Computed values

With PET-MAD-S 1.6 (machine-learned potential), we obtain for orthorhombic InB$_3$N$_2$P$_2$ (Amm2, no. 38) a formation enthalpy of 0.05 eV per atom.
Calculations on tetragonal Ba$_2$ZrPbO$_6$ (P4/mmm, no. 123) with SevenNet-0 (machine-learned potential) yield a formation enthalpy of -2.50 eV per atom.
With PBEsol, we obtain for tetragonal ordered SrHf$_{0.5}$Ti$_{0.5}$O$_3$ (P4/mcc, no. 124) a formation enthalpy of -3.30 eV per atom.
Calculations on orthorhombic GdCuGa$_2$ (Cmmm, no. 65) with PBE yield a formation enthalpy of -0.51 eV per atom.
With MACE-MPA-0 (machine-learned potential), we obtain for monoclinic ordered YSc$_{0.5}$In$_{0.5}$N$_2$ (P2/m, no. 10) a formation enthalpy of -1.26 eV per atom.
With LDA, we obtain for rhombohedral ordered GaSe$_{0.5}$S$_{0.5}$ (R3m, no. 160) a formation enthalpy of -0.69 eV per atom.
Calculations on VZr2Se6 (P-3m1) with PBEsol (remark: doubtful: it includes the strain energy of another functional's geometry) yield a formation enthalpy of -1.09 eV per atom.
With r2SCAN, we obtain for trigonal WSnSe$_2$Te$_2$ (P3m1, no. 156) (remark: doubtful: it includes the strain energy of another functional's geometry) a formation enthalpy of -0.09 eV per atom.
With r2SCAN, we obtain for tetragonal Au$_2$Mg (I4/mmm, no. 139) a formation enthalpy of -0.48 eV per atom.
Calculations on Zn2SSe (R3m) with PET-OMat-S (machine-learned potential) yield a formation enthalpy of -0.75 eV per atom.
With PBE, we obtain for rhombohedral YInGa$_2$O$_6$ (R3, no. 146) a formation enthalpy of -2.12 eV per atom.
Calculations on monoclinic IrCoAl$_2$ (P2$_1$, no. 4) with PET-OMat-S (machine-learned potential) yield a formation enthalpy of -0.62 eV per atom.
With PW91, we obtain for wurtzite BAs (P63mc) a formation enthalpy of -0.01 eV per atom.
Calculations on a two-dimensional crystal of InBr with r2SCAN yield a formation enthalpy of -0.80 eV per atom.
With r2SCAN+rVV10, we obtain for orthorhombic InCrO$_3$ (Pna2$_1$, no. 33) (remark: doubtful: it includes the strain energy of another functional's geometry) a formation enthalpy of -2.16 eV per atom.
Calculations on tetragonal V$_3$PdHg$_8$ (P4/mmm, no. 123) with optB86b-vdW (remark: doubtful: it includes the strain energy of another functional's geometry) yield a formation enthalpy of 0.26 eV per atom.
Calculations on tetragonal LiGaO$_2$ (P4$_1$2$_1$2, no. 92) with MACE-MPA-0 (machine-learned potential) yield a formation enthalpy of -2.15 eV per atom.
Calculations on tetragonal ordered ZnS$_{0.25}$Se$_{0.5}$Te$_{0.25}$ (I-4, no. 82) with PBE yield a formation enthalpy of -0.65 eV per atom.
Calculations on trigonal TiSn$_4$S$_8$Se$_2$ (P3m1, no. 156) with r2SCAN (remark: doubtful: it includes the strain energy of another functional's geometry) yield a formation enthalpy of -0.64 eV per atom.
With rev-vdW-DF2, we obtain for InBNAs (P3m1) a formation enthalpy of -0.07 eV per atom.
With PBEsol, we obtain for orthorhombic ZrSiO$_4$ (Cmmm, no. 65) a formation enthalpy of -2.97 eV per atom. Measurements on ZrSiO4 (zircon, I41/amd) find a formation enthalpy of -2033.4 kJ/mol (298 K).
With PBE, we obtain for Pb5HgSTe5 (Cm) (remark: doubtful: it includes the strain energy of another functional's geometry) a formation enthalpy of -0.29 eV per atom.
Calculations on hexagonal GeHfO$_4$ (P-6m2, no. 187) with LAK (remark: doubtful: it includes the strain energy of another functional's geometry) yield a formation enthalpy of -2.72 eV per atom.
With SevenNet-0 (machine-learned potential), we obtain for rhombohedral Sn$_4$CdSTe$_4$ (R3m, no. 160) a formation enthalpy of -0.33 eV per atom.